| Compound | Symmetry | System | Theory | Remark | Result |
|---|---|---|---|---|---|
| Pca2₁ HfO2 with Ca on 6.25% and Ta on 12.5% of the cation sites | - | zero stress, single Hf26Ta4Ca2O64 SQS, single domain, axis 1 ∥ long axis, axis 3 ∥ P (fluorite reference) | r2SCAN+rVV10 | the atoms moved further after the cell was relaxed, which leaves some stress | e33 (clamped-ion) 0.61 C/m2; internal-strain term of e33 -2.17 C/m2; unrelaxed-ion elastic constant C33 450 GPa |
| Ti2N | #136 | B bound to the Ti vacancy, B coordinated by 1 N, vacancy formation energy included, B from B2H6 releasing H2, removed Ti referenced to elemental Ti | PBEsol on rescaled r2SCAN geometries | not checked against measurements | dissolution energy neglecting zero-point vibrations 4.26 eV; E_sol incl. r2SCAN ZPE 3.92 eV |
| amorphous HfO2 surface model (OH coverage = 6.7 nm⁻²) | - | band of the O-H stretch of OH bonded to two Hf (the lower in wavenumber of 2 such; one mode per cell) at the reacting site after the step O-HfCl3* + H2O → O-HfCl2(OH)* + HCl (earlier: HfCl4 binds at O-H and loses Cl as HCl), 1.2 nm² surface cell | rev-vdW-DF2 | one small patch, and a learned potential made the glass; the product may have lower forms | bond length averaged over the stretching bonds 0.979 Å |
| clean (111) surface of Cu2O | - | surface Cu atom (bonded to O; 1.1 Å below the adsorbate-free surface's top heavy atom; one of 4 alike) beside reacted SiHMe3 (split into C3H9Si (on O) and OH (with O from the slab, with no bond to the surface)), θ = 0.81 nm⁻² | PBEsol ΔSCF on r2SCAN+rVV10 geometries | its lab check passed, but had no case like this; another termination may be more stable; the surface is metastable, as it has a lower form; includes a rearrangement of the slab; its calibration, in a metal, may not carry over; other products may be lower; less sure for a transition metal in a compound | BE(Cu 2p3/2) relative to E_vac of the surface prior to adsorption (single-line experimental calibration) 937.58 eV |